[r²SCAN] alpha-SnO (space group P4/nmm), started as Cmce (remark: doubtful: it includes the strain energy of another functional's geometry): formation enthalpy = -1.43 eV atom⁻¹; vs experimental value: formation enthalpy = -286 kJ/mol (tetragonal)
[DFT-LDA] ScIn2P2Bi (space group P-6m2): formation enthalpy = 0.06 eV atom⁻¹